Formula; Symmetry; System; Theory; Remark; Shortest C–C distance [Å]; Minimum interatomic distance r_min for C-Co pairs [Å]; Minimum interatomic distance r_min for C-Si pairs [Å]; Shortest Co–Co distance [Å]; Minimum interatomic distance r_min for Co-Si pairs [Å]; Shortest Si–Si distance [Å]
CoSi2; Fm-3m; randomly located carbon interstitial defects (C_i), 2.9 per 100 lattice sites, initial site selected by a machine-learning potential; PBEsol; "the interstitials may not be on their most stable site; not fully relaxed"; 3.05; 1.86; 1.85; 2.65; 2.12; 2.41